{"compound": "amorphous HfO2 with 6.7 OH per nm², then modified (added HF: 0.8 per nm²)", "system": "recoil ejection of F from the surface, momentum imparted along the outward normal to F lying 0.48 Å below the uppermost atom and held to the surface by 1 F-Hf bond, 1.19 nm² surface cell at 0 K", "method": "r²SCAN molecular dynamics", "remark": "not checked against measurements; a learned potential made the glass", "estimated final outward KE of ejected F following a recoil of 10.6 eV [eV]": 2.30}
{"compound": "α-cristobalite SiO2(101) with 4.9 single silanols per nm²", "system": "reaction O-Cu(dmap)* + HCOOH → O-Cu(O2CH)* + Hdmap (co-reactant's ligand exchange; following O-H* + Cu(dmap)2 → O-Cu(dmap)* + Hdmap; the grafted Cu is bonded to one O and one OH of the surface; dmap = 1-dimethylamino-2-propoxo), 1.63 nm² cell", "method": "rev-vdW-DF2//r²SCAN+rVV10", "remark": "not checked against measurements; the reference surface relaxed to a lower form", "binding energy before reaction (negative if bound) [eV]": -0.83, "ΔE_rxn from the separated reactants to the separated products, at the most favourable site found [eV]": 0.80}